Calculated properties

Within PET-MAD-S 1.6+D3(BJ) (machine-learned potential), hexagonal Ca3SeC3 (#187) (-1% biaxial strain in the (0001) plane) is found to have an elastic strain energy of 2.040 meV atom⁻¹ and a mean in-plane stress (negative in compression) of -1.745 GPa.
Within GGA-PBEsol, tetragonal AcZn2VN4 (#121) (-2% uniaxial strain along [001]) is found to have an elastic strain energy of 1.480 meV atom⁻¹ and a uniaxial normal stress (compression negative) of -1.899 GPa.
Within DFT-LDA, Mg2SSe (R-3m) (-3% biaxial strain in the (0001) plane, other dimensions held) is found to have an elastic strain energy of 19.67 meV atom⁻¹ and a mean in-plane stress (negative in compression) of -6.090 GPa.
Within GGA-PBEsol, 10H-silicon carbide (#156) (-1% uniaxial strain along [0001]) is found to have an elastic strain energy of 1.743 meV atom⁻¹ and a uniaxial normal stress (compression negative) of -5.423 GPa.
NbP2 (C2/m) (+1.2% uniaxial strain along [010]) was studied in HSE, where its elastic strain energy equals 2.131 meV atom⁻¹ and its uniaxial normal stress (compression negative) equals 3.749 GPa.
Within r²SCAN, Ga4P3As (P3m1) (-0.5% biaxial strain in the (11-20) plane) is found to have an elastic strain energy of 0.614 meV atom⁻¹ and a mean in-plane stress (negative in compression) of -0.950 GPa.
Within GGA-PBEsol, orthorhombic K2PtS2 (#71) (+2% biaxial strain in the (010) plane) is found to have an elastic strain energy of 5.588 meV atom⁻¹ and a mean in-plane stress (negative in compression) of 1.864 GPa.
Within r2SCAN+D3(BJ)-ATM, rhombohedral ZIS (+1% biaxial strain in the (0001) plane) is found to have an elastic strain energy of 1.838 meV atom⁻¹ and a mean in-plane stress (negative in compression) of 1.278 GPa.